Computed values

- NdMoO4Br (P-1), N atom occupying an O lattice site (N_O), site 2i at 0.19 0.43 0.7: r2SCAN with HSE06 band edges (remark: further charges may be stable) number of singly occupied orbitals in the 0 charge state 1, number of singly occupied orbitals in the -1 charge state 0.00
- Hf3GeO8 (P-43m), Al atom occupying a Ge lattice site (Al_Ge): r2SCAN with HSE06 band edges number of singly occupied orbitals in the +1 charge state 0.00, number of singly occupied orbitals in the 0 charge state 1, number of singly occupied orbitals in the -1 charge state 0.00